Calculated properties

Ca2Al2O5 (space group Ima2) by r²SCAN (remark: signs depend on the cell's orientation) → ionic contribution to the clamped EO tensor element r33 -0.95 pm/V, ionic contribution to the clamped EO tensor element r13 0.36 pm/V, ionic contribution to the clamped EO tensor element r51 0.04 pm/V, ionic contribution to the clamped EO tensor element r23 0.01 pm/V, ionic contribution to the clamped EO tensor element r42 -0.04 pm/V
Y3MgAlS7 (space group P6_3) by r²SCAN (remark: signs depend on the cell's orientation) → ionic contribution to the clamped EO tensor element r33 0.68 pm/V, ionic contribution to the clamped EO tensor element r13 -1.19 pm/V, ionic contribution to the clamped EO tensor element r51 -0.51 pm/V, ionic contribution to the clamped EO tensor element r41 0.00 pm/V